Calculated properties

Q: What does DD-r2SCAN give for F on O's site next to interstitial H in α-Al2O3 (space group R-3c) (net spin 1 μB at charge +3 and 0 μB at charge +2, in a metastable form at charge +3) (remark: the pair isn't bound at some charges)?
A: The ΔQ (+3/+2) is 1.70 amu^½ Å and the largest shift in atomic position between the relaxed +3 and +2 charge states is 0.19 Å.

Task: estimate the HISS result for Cr_La in hexagonal lanthanum oxide (spin magnetic moments of 3 and 4 μB in charge states 0 and -1, respectively).
Answer: ΔQ (0/-1) 9.10 amu^½ Å and largest shift in atomic position between the relaxed 0 and -1 charge states 0.89 Å